Computed values

[transition-state theory on rev-vdW-DF2//r2SCAN+rVV10] amorphous Si3N4 with 4.3 NH2 and 4.3 NH per nm², reaction [C6H5S]* + Ru(tmm)(CO)3 → [C6H5S]Ru(tmm)(CO)2* + CO (Ru(tmm)(CO)3 = tricarbonyl(trimethylenemethane)ruthenium) at a full inhibitor layer of benzenethiol (bound by PhSH + NH2* → C6H5S* + NH3; 3.4 per nm²), 1.16 nm² cell, gas at 10 Pa (remark: not checked against measurements; a higher saddle may lie on the way; an unconfirmed saddle; its edge-sharing tetrahedra may be unusually reactive; one patch of a glass that a learned potential made; the slab has a lower form; with estimated vibrations): log10 of the rate constant of the reaction from the adsorbed state in s⁻¹ (250 °C) = -17.0
[transition-state theory on rev-vdW-DF2//r2SCAN+rVV10] W (110), bare, reaction [C2H5S]* + HfCl4 → Cl* + [C2H5S]HfCl3 at a full inhibitor layer of ethanethiol (bound by EtSH → C2H5S* + ½ H2; 6.1 per nm²), 1.48 nm² cell, gas at 10 Pa (remark: not checked against measurements; from a constrained structure, not a true saddle; the top may be a constrained point on the way into the layer; with estimated vibrations): log10 of the rate constant of the reaction from the adsorbed state in s⁻¹ (250 °C) = -8.9
[transition-state theory on rev-vdW-DF2//r2SCAN+rVV10] a-Al2O3 with a surface OH coverage of 7.2 per nm², reaction Mo(cht)(CO)3 → Mo(cht)(CO)2* + CO (Mo(cht)(CO)3 = tricarbonyl(cycloheptatriene)molybdenum) at a full inhibitor layer of ethanol (bound by EtOH + OH* → C2H5O* + H2O; 5.4 per nm²), 1.11 nm² cell, gas at 10 Pa (remark: not checked against measurements; from a constrained structure, not a true saddle; one patch of a glass that a learned potential made; the slab has a lower form; with estimated vibrations): log10 of the rate constant of the reaction from the adsorbed state in s⁻¹ (250 °C) = -41.9
[transition-state theory on rev-vdW-DF2//r2SCAN+rVV10] Ru (0001), bare, reaction SiMe3(NHSiMe3) → SiMe3* + NHSiMe3* (SiMe3(NHSiMe3) = hexamethyldisilazane), 1.01 nm² cell, gas at 10 Pa (remark: this method missed its lab check on sticking probabilities; from a constrained structure, not a true saddle; with estimated vibrations): log10 of the rate constant of the reaction from the adsorbed state in s⁻¹ (250 °C) = 7.9
[transition-state theory on ωB97M-V//r2SCAN+rVV10] a-SiO2 with a surface OH coverage of 4.1 per nm², reaction O-H* + Ru(chd)(CO)3 → O-Ru(CO)3(chd·H)* (Ru(chd)(CO)3 = tricarbonyl(1,3-cyclohexadiene)ruthenium) at a full inhibitor layer of trimethoxy(propyl)silane (bound by Si(nPr)(OMe)3 + H* → SiC5H13O2* + CH4O; 2.8 per nm²), 1.45 nm² cell, gas at 10 Pa (remark: not checked against measurements; from a constrained structure, not a true saddle; one patch of a glass that a learned potential made; the slab has a lower form; with estimated vibrations): log10 of the rate constant of the reaction from the adsorbed state in s⁻¹ (250 °C) = -42.3
[transition-state theory on optB88-vdW//r2SCAN+rVV10] a-HfO2 with a surface OH coverage of 6.7 per nm², reaction O-H* + HfCp(NMe2)3 → O-Hf(C5H5)(NMe2)2* + HNMe2 (HfCp(NMe2)3 = (cyclopentadienyl)tris(dimethylamido)hafnium) at a full inhibitor layer of butylamine (bound by BuNH2 + OH* → C4H10N* + H2O; 4.2 per nm²), 1.19 nm² cell, gas at 10 Pa (remark: not checked against measurements; a higher saddle may lie on the way; from a constrained structure, not a true saddle; one patch of a glass that a learned potential made; the true top may be higher; with estimated vibrations): log10 of the rate constant of the reaction from the adsorbed state in s⁻¹ (250 °C) = -21.6
[transition-state theory on optB88-vdW//r2SCAN+rVV10] bare Mo(110), reaction [C2H5O]* + Hf(NMe2)4 → NMe2* + [C2H5O]Hf(NMe2)3 (Hf(NMe2)4 = tetrakis(dimethylamido)hafnium) at a full inhibitor layer of ethanol (bound by EtOH → C2H5O* + ½ H2; 5.9 per nm²), less one molecule per cell,, 1.54 nm² cell, gas at 10 Pa (remark: not checked against measurements; from a constrained structure, not a true saddle; the reference layer relaxed to a lower form; the top may be a constrained point on the way into the layer; with estimated vibrations): log10 of the rate constant of the reaction from the adsorbed state in s⁻¹ (250 °C) = -15.4
[transition-state theory on rev-vdW-DF2//r2SCAN+rVV10] disordered RuO2 layer on Ru(0001), with 3.8 OH per nm² (a model of ruthenium's native oxide), reaction Hf(NMe2)4 → C8H23HfN4* + H* (by C-H scission; Hf(NMe2)4 = tetrakis(dimethylamido)hafnium) at a full inhibitor layer of (dimethylamino)trimethylsilane (bound by SiMe3(NMe2) + H* → SiC3H9* + C2H7N; 2.5 per nm²), 1.57 nm² cell, gas at 10 Pa (remark: not checked against measurements; its electronic state is in doubt; one patch of a glass that a learned potential made; with estimated vibrations): log10 of the rate constant of the reaction from the adsorbed state in s⁻¹ (250 °C) = -4.8